rev-vdW-DF2 gives the band of the umbrella of CH3 bonded to C (one mode per cell) at the reacting site after the step O-H* + Si(nPr)(OMe)3 → O-Si(nPr)(OMe)2* + MeOH on amorphous SiO2 with 4.1 OH per nm² (1.5 nm² cell) (remark: not checked against measurements; one small patch, and a learned potential made the glass; the product may have lower forms) an integrated IR absorption intensity per cell, polarised along the surface normal of 0.8 km/mol.

r2SCAN gives a Zn atom (bonded to 3 O; 2.33 Å from the defect) at interstitial H (charge -1; as a hydroxyl; nearest metals Zn at 2.3 Å, In at 2.5 Å, In at 2.6 Å, In at 3.0 Å and Ga at 3.5 Å) in amorphous InGaZnO4 of low density (5.53 g/cm³) (remark: not checked against measurements; a learned potential made the glass; metals trap two of the electrons, and in HSE06 such forms are almost never as stable as charge +1; includes a lasting rearrangement of the glass; without the cell's charged background, about 0.2 eV higher per unit of positive charge; with the core hole its sign may differ) a Zn 1s binding energy shift without final-state effects, relative to the Zn average in the defect-free film of 0.30 eV and an initial-state Zn 1s core-level binding energy shift relative to the same atom in the defect-free structure of -0.06 eV.

PBE0-D3(BJ)//ωB97X-D3(BJ) predicts that the reactant complex of the gas-phase insertion NbBr5 + SiF2 → Nb(SiBrF2)Br4 (singlet) (remark: not checked against measurements) has an enthalpy at 298 K with respect to the infinitely separated reactants of -35.9 kJ/mol.

ωB97M-V/SMD//B3LYP-D4 with 12 explicit outer waters gives HfF$_{5}$(H$_{2}$O)$_{2}$⁻ (aq) (pentagonal bipyramidal, singlet) a total intrinsic atomic orbital (IAO) charge on the outer waters of -0.05 e.

RPBE-D3(0) on r2SCAN+rVV10 geometries gives one H2 molecule on free-standing monolayer h-BN with a single B vacancy (in its physisorption well) (remark: the molecule can also react with the sheet) a M$_{tot}$ (spin) of 1 Bohr magnetons, a size of the largest atomic moment that opposes the main one (in its PAW sphere) of 0.42 μB and a size of the largest atomic moment (in its PAW sphere) of 0.53 μB.

PBEsol predicts that a single Cu adatom at a close-packed step on Cu(100) with Ru in every other edge site (remark: the same calculation in r2SCAN+rVV10 missed its lab check on metal adatoms; the added element's arrangement is assumed) has an adatom adsorption energy at the lower step edge, referenced to the isolated atom (negative if bound) of -3.918 eV.

CCSD(T)//ωB97X-D3(BJ) gives the gas-phase dissociation Mo(NH2)2 → Mo(NH2) + NH2 (remark: not checked against measurements; a structure keeps a stray imaginary mode) a ΔE$_{diss}$(0 K) of 3.69 eV.

LAK + Boltzmann transport with a constant mean free path gives tetragonal InPd$_{5}$P (P4/mmm, no. 123) (r2SCAN structure) (remark: not checked against measurements) a three-axis-averaged transverse orbital Δρ/ρ(0) at Bℓ = 100 T nm (ℓ the mean free path) of 1.0 %, a three-axis-averaged transverse orbital Δρ/ρ(0) at Bℓ = 1000 T nm (ℓ the mean free path) of 39 %, a longitudinal orbital magnetoresistance Δρ/ρ at Bℓ = 100 T nm, averaged over three axes of 0.24 % and a longitudinal orbital magnetoresistance Δρ/ρ at Bℓ = 1000 T nm, averaged over three axes of 9.1 %.

optB88-vdW//rev-vdW-DF2 gives the reaction CH2C* → CHC* + H* on Ru/Si-terminated CsCl-type RuSi(110) (remark: the same calculation in rev-vdW-DF2 missed its lab check) an activation energy from the adsorbed reactant of 1.54 eV.

PBEsol + non-self-consistent spin-orbit coupling on rescaled r2SCAN geometries predicts that a free-standing (110) nanofilm (thickness 1.09 nm) of cubic Ir (iridium) (Fm$\bar{3}$m, no. 225) (8 atomic layers, 300 K, current along [1-10]) (remark: not checked against measurements; a lower magnetic state may have been missed; functionals differ widely on its moments) has a ballistic Landauer conductance per unit width at μ − E$_{F}$ = -0.2 eV of 17.0 G₀/nm, a ballistic Landauer conductance per unit width at μ − E$_{F}$ = -0.1 eV of 18.3 G₀/nm, a ballistic Landauer conductance per unit width at μ − E$_{F}$ = +0.1 eV of 20.0 G₀/nm and a ballistic Landauer conductance per unit width at μ − E$_{F}$ = +0.2 eV of 20.3 G₀/nm.

r2SCAN with HSE06 band edges predicts that Si on Y's site in YAG (Y3Al5O12) (Ia-3d) (with the pure elements as reservoirs) (remark: not checked against measurements) has an energy of defect formation with the Fermi level at the gap centre of 6.01 eV and an equilibrium charge state for a mid-gap Fermi level of 1 e.

r2SCAN on r2SCAN+rVV10 geometries gives the reaction Si-H + HBr → Si-Br + H2 of one molecule with one Si-H bond in amorphous hydrogenated silicon carbonitride (a-SiCN:H) containing 39 at.% hydrogen (Si$_{36}$N$_{22}$C$_{28}$H$_{54}$ model) (at one 1.5 Å bond picked for a low transition state, with the attacked Si bonded to 1 H, 2 N and 1 C, and the leaving H to 1 Si) (remark: the same calculation in r2SCAN+rVV10 missed its lab check on reaction energies; the glass is a bond-switching model) an energy change on reaction (starting from the free gas and the empty glass, by-product lost to the gas phase, negative if energetically favoured) of -0.86 eV.

transition-state theory on HSE06//r2SCAN+rVV10 with r2SCAN+rVV10's prefactor gives a lone Ag ad-atom directly on GaN(10$\bar{1}$0), with no layer in between (remark: the same calculation in r2SCAN+rVV10 missed its lab check on barriers) a k$_{hop}$ per path along the easiest direction (T = 25 °C) of 300000 s⁻¹, a k$_{hop}$ per path along the easiest direction (T = 100 °C) of 7.3e+06 s⁻¹, a k$_{hop}$ per path along the easiest direction (T = 250 °C) of 2.8e+08 s⁻¹ and a k$_{hop}$ per path along the easiest direction (T = 400 °C) of 2.1e+09 s⁻¹.

r2SCAN predicts that a Zn atom (with a share of the trapped electrons; neighbours O at 1.88 and 1.94 Å; nearest metal In at 2.60 Å; 4.47 Å from the defect) at interstitial H (charge -1; as a hydroxyl; nearest metals Zn at 2.5 Å, In at 2.8 Å, In at 2.8 Å, Ga at 3.0 Å and Ga at 3.1 Å) in a-InGaZnO (In:Ga:Zn = 4:1:1) (remark: not checked against measurements; a learned potential made the glass; it may ionize in a larger cell; metals trap two of the electrons, and in HSE06 such forms are almost never as stable as charge +1; without the cell's charged background, about 0.2 eV higher per unit of positive charge; with the core hole its sign may differ) has a Zn 1s binding energy shift without final-state effects, relative to the Zn average in the defect-free film of 0.79 eV and an initial-state Zn 1s core-level binding energy shift relative to the same atom in the defect-free structure of 1.03 eV.

detailed balance with unit sticking on r2SCAN+rVV10//rev-vdW-DF2 predicts that HI on the Si-terminated (111) surface of CoSi$_{2}$ (remark: the same calculation in rev-vdW-DF2 missed its lab check on binding energies; some starts fell apart, so it may be short-lived) has a log10(k$_{d}$/s⁻¹) for desorption at 200 °C of 12.0, a log10(k$_{d}$/s⁻¹) for desorption at 300 °C of 12.4 and a log10(k$_{d}$/s⁻¹) for desorption at 400 °C of 12.6.

HSE06 predicts that m-phase ZrO$_{2}$ (P21/c) with a cerium content of 9.38% of all cations (stress-free, one quasi-random Zr29Ce3O64 cell) (remark: not checked against measurements) has a mean high-frequency relative permittivity of 4.59.

r2SCAN predicts that an O atom (bonded to 1 In, 1 Ga and 2 Zn; 3.09 Å from the defect) at interstitial H (charge -1; as a hydroxyl; nearest metals Ga at 2.3 Å, Zn at 2.5 Å, Zn at 2.5 Å, Zn at 2.5 Å and Ga at 2.6 Å) in a-InGaZnO (In:Ga:Zn = 4:2:3) (remark: not checked against measurements; a learned potential made the glass; it may ionize in a larger cell; metals trap two of the electrons, and in HSE06 such forms are almost never as stable as charge +1; without the cell's charged background, about 0.2 eV higher per unit of positive charge; with the core hole its sign may differ) has an O 1s binding energy shift without final-state effects, relative to the O average in the defect-free film of 0.17 eV and an initial-state O 1s core-level binding energy shift relative to the same atom in the defect-free structure of 0.29 eV.

r2SCAN predicts that the C54-TiSi$_{2}$(001)/C54-TiSi$_{2}$(001) interface containing N at an areal density of 11.9 × 10¹⁴ atoms/cm² (listed from the bottom up, close-packed rows parallel, with a the shortest axis and c the longest) (remark: an idealized interface) has a net Bader charge of the N normalized to interface area of -26.2 e/nm².

rev-vdW-DF2 gives Co(0001) bearing a Cp adlayer (0.85 nm² cell) (remark: not checked against measurements) an average formation energy per adsorbate with respect to CH$_{4}$ and H$_{2}$ gases, 1.2 adsorbates/nm² of 4.25 eV, an average formation energy per adsorbate with respect to CH$_{4}$ and H$_{2}$ gases, 2.4 adsorbates/nm² of 4.44 eV and an average formation energy per adsorbate with respect to CH$_{4}$ and H$_{2}$ gases, 3.5 adsorbates/nm² of 4.70 eV.

rev-vdW-DF2 predicts that NH2 adsorbed on Ru(0001) precovered with 1.3 dmbd per nm² (1.59 nm² cell, dmbd: 2,3-dimethylbutadiene) (remark: this method missed its lab check on clean surfaces; the clean surface's cell may differ in width) has a ΔE$_{ads}$ relative to the clean surface (positive = weaker adsorption) of 0.14 eV.

r2SCAN ΔSCF on r2SCAN+rVV10 geometries gives a Cl atom (bonded to Al and 2 Ru of the surface) of reacted ClF3 (split into Cl (on Al and Ru), F (on Al and Ru) and 2 × F (on Al)) on clean (110) surface of RuAl (coverage 1.00 per nm²) (remark: its lab check passed, but had no case like this; other products may be lower) a Cl 2p3/2 core-level binding energy relative to E$_{F}$ (calibrated against one experimental peak) of 198.79 eV.

harmonic transition-state theory on RPBE//rev-vdW-DF2 predicts that hydrogen transfer from adsorbed CH$_{2}$CHCH to the Si-terminated (10$\bar{1}$1) surface of hexagonal MoSi$_{2}$ to form adsorbed CHCHCH has a log10 k$_{fwd}$ (s⁻¹) at 200 °C of 6.1, a log10 k$_{fwd}$ (s⁻¹) at 300 °C of 7.2, a log10 k$_{fwd}$ (s⁻¹) at 400 °C of 8.0 and a base-10 logarithm of the per-site reverse rate constant in s⁻¹ at 300 °C and unit coverages of 4.0.

LAK + Boltzmann transport with a constant relaxation time predicts that rock-salt indium(II) telluride (r2SCAN structure) (remark: the same calculation in r2SCAN missed its lab check on Hall coefficients for a constant mean free path; without dispersion, so weakly bound layers or chains may lie too far apart) has a weak-field ordinary Hall coefficient at 295 K of -3.89 ×10⁻¹⁰ m³/C.

r2SCAN gives an O atom (bonded to 1 In and 2 Ga; 2.64 Å from the defect) at interstitial H (charge +1; as a hydroxyl; nearest metals In at 2.4 Å, Ga at 2.6 Å, In at 2.7 Å, In at 2.9 Å and Ga at 3.2 Å) in a-InGaO (In:Ga = 3:1) (remark: not checked against measurements; a learned potential made the glass; without the cell's charged background, about 0.2 eV higher per unit of positive charge; with the core hole its sign may differ) an O 1s binding energy shift without final-state effects, relative to the O average in the defect-free film of 0.25 eV and an initial-state O 1s core-level binding energy shift relative to the same atom in the defect-free structure of 0.23 eV.

ωB97X-D3(BJ) predicts that gaseous ReF⁻ (sextet, anion of: rhenium monofluoride) has a zero-point vibrational energy of 0.026 eV and a harmonic frequency of 427 cm-1.

HSE06-D3(BJ)//r2SCAN+rVV10 predicts that MoO2Cl2 adsorbed on a full inhibitor layer of pivalic acid (bound by tBuCOOH + NH2* → C5H9O2* + NH3; 3.4 per nm²), less one molecule per cell, on amorphous Si$_{3}$N$_{4}$ with 4.3 NH$_{2}$ and 4.3 NH per 100 Å² of surface (1.16 nm² cell) (remark: not checked against measurements; one patch of a glass that a learned potential made; the slab has a lower form) has an energy of molecular adsorption, with negative values meaning bound of -1.16 eV.

CCSD(T)//ωB97X-D3(BJ) predicts that the reaction C(OH)$_{2}$(g) + e⁻ → C(OH)(g) + OH⁺(g) + 2e⁻ (remark: not checked against measurements) has a thermodynamic threshold (T = 0 K) of 17.56 eV.

ωB97M(2)//PBE0-D3(BJ) gives the gas-phase reaction Ru(EtCp)(dmpd) + H2O → Ru(EtCp)(OH) + Hdmpd (dmpd: 2,4-dimethylpentadienyl) (remark: not checked against measurements; the saddle lies below the separated products; the barrier from the reactants' complex may be much higher) an apparent enthalpy barrier of the single step at 298 K, relative to infinitely separated reactants of 96.8 kJ/mol.

ωB97M-V//ωB97X-D3(BJ) predicts that the breakup of the free negative ion RhCl$_{2}$⁻ into RhCl⁻ and Cl fragments (remark: not checked against measurements; spin-contaminated) has a 0 K dissociation energy of 4.93 eV.

HSE06 ΔSCF gives an In atom (bonded to 5 O at 1.98 to 2.24 Å; 2.9 Å from the defect's centre; 0.2 Å into the amorphous SiO2 from the interface) at an O vacancy with added H (charge +1; 0.4 Å into the amorphous SiO2 from the interface) in a stack of bilayer of a-SiO$_{2}$ on top of a-InGaZnO$_{4}$ (remark: atoms' shifts narrowly missed their lab check; one small model of the interface) a ΔBE (In 3d, same atom, with defect minus without) of 0.60 eV.

r2SCAN with HSE06 band edges predicts that the Cl interstitial (Cl$_{\mathrm{i}}$) in rutile titanium(IV) oxide (remark: a lower state may be missing; the guest may have taken a host atom's site; the host's gap is unsure; the carriers probably lie mostly on the host's atoms) has a (+/−) CTL above the VBM of 1.71 eV and a (+/−) CTL below the CBM of 1.67 eV.

r2SCAN+rVV10 predicts that dicobalt hexacarbonyl tert-butylacetylene adsorbed on bare Ge(100), with buckled dimers (p(2×2)) (coverage 0.78 per nm², intact) (remark: partly dissociated, with a bond stretched by over 18%) has a shortest bond from adsorbate Co to surface Ge of 2.47 Å, a shortest bond from adsorbate C to surface Ge of 2.06 Å, a largest Co-C bond length change upon adsorption of 1.118 Å, a largest change in C-C bond length on adsorption of 0.056 Å and a largest change in Co-Co bond length on adsorption of 0.049 Å.